{"compound": "first transition state for Ge-Si bond cleavage by F⁻ in the SiGe cluster model GeH₂F-SiH₃ in water", "system": "3 further explicit waters, etchant at 1 mol/L, direct path with no adduct; at this point: Ge-F forms, Ge-O forms and Ge-Si breaks", "method": "B3LYP-D4/C-PCM", "Ge(central)–Si(leaving) bond length [Å]": 3.283, "imaginary-mode frequency νi (magnitude) [cm-1]": 90}
{"compound": "the transition state in the aqueous cleavage of the Ge-Si bond of GeH2(SiH3)-SiH3 (a cluster model of SiGe) by HF", "system": "no further explicit waters, etchant at 1 mol/L, direct path with no adduct; at this point: Ge-F forms, Ge-Si breaks and H transfer", "method": "B3LYP-D4/C-PCM", "Ge(central)–Si(leaving) bond length [Å]": 2.748, "imaginary-mode frequency νi (magnitude) [cm-1]": 675, "r(Ge–F, forming) [Å]": 2.744, "∠(incoming group···central atom–leaving group) [deg]": 67}